## rhombohedral ordered PdGe0.25Si0.75 [R3], As-for-Ge substitution (As_{Ge}), 1 in 4
GGA-PBE results
substitution energy: 0.34 eV

## Mo2S3Se [Pmn21], neutral S vacancy (site 2 of 3), 24-atom cell
PBE+D3(BJ) results
mean radial shift ⟨Δr⟩ of the defect's first neighbours (negative if inward): -0.028 Å
displacement d_max of the most displaced host atom: 0.046 Å

## monoclinic Na2Cu2TeO6 [C2/m], Ta-for-Te substitution (Ta_{Te}), 1 in 4
HSE results
net spin magnetization integrated over the cell: 1 Bohr magnetons
largest local spin magnetic moment μ_spin: 0.734 Bohr magnetons

## trigonal W4PS5Se2 [P3m1], close pair
PBE+D3(BJ) results
unit-cell edge length a: 6.412 Å
lattice parameter c: 11.91 Å
shortest P···P pair distance d_min: 3.095 Å

## MgLiSn [F-43m], (110) surface, 4.5 Å film
GGA-PBEsol results
electronic density of states near the Fermi level (within about 0.2 eV): 0.806 states/eV per atom

## rhombohedral ordered In0.5Ga0.5S [R3m], freestanding sheet, 3 layers
LDA results
harmonic mean of the directional hole effective masses: 2.731 m0

## monoclinic NiPdGeSi [Pm]
GGA-PBE results
calculated E_gap: 0.00 eV

## monoclinic InAlGa2PAs3 [Pm]
PET-OMAD-S (machine-learned potential) results
maximum zone-centre vibrational frequency of the computational cell: 399.2 cm-1
mixing energy relative to InGa3PAs3 and InAl3PAs3 in the Pm structure: -2.613 meV atom⁻¹